Simulation summary

A (110) film of MgRu2Al3 (about 9 Å thick (on the ordered crystal's own axes)) was studied in PBEsol, where its D(E) averaged from about 0.2 eV below to about 0.2 eV above E_F equals 0.542 states/eV per atom.
Within r2SCAN+rVV10, CrW3V4(110) [P4/mmm, No. 123] (8.5 Å film) is found to have a D(E) averaged from about 0.2 eV below to about 0.2 eV above E_F of 0.963 states/eV per atom.
Within r2SCAN, Sn2Au [C2/c, No. 15] is found to have a D(E) averaged from about 0.2 eV below to about 0.2 eV above E_F of 0.397 states/eV per atom.
Mo3GeSi5 [Imm2, No. 44] was studied in r2SCAN, where its D(E) averaged from about 0.2 eV below to about 0.2 eV above E_F equals 0.071 states/eV per atom.
NiRh2Ta(100) [I4/mmm, No. 139] (5.8 Å film) was studied in r2SCAN, where its D(E) averaged from about 0.2 eV below to about 0.2 eV above E_F equals 0.865 states/eV per atom.
Within HISS, Ni2Fe2Mn(0001) [R-3m, No. 166] (4.0 Å film) (remark: doubtful: the cells may be in different spin or electronic states, so their differences needn't come from the stated change) is found to have a D(E) averaged from about 0.2 eV below to about 0.2 eV above E_F of 0.187 states/eV per atom and a spin polarization near E_F of 67.29 %.
The (010) surface of TiIr2 [Cmmm] (5.9 Å film) was studied in PBEsol, where its D(E) averaged from about 0.2 eV below to about 0.2 eV above E_F equals 1.052 states/eV per atom.
Within optB86b-vdW, AgAuMgBa [R3m, No. 160] is found to have a D(E) averaged from about 0.2 eV below to about 0.2 eV above E_F of 0.514 states/eV per atom and a Fermi-surface average of v_F of 5.970 10⁵ m/s.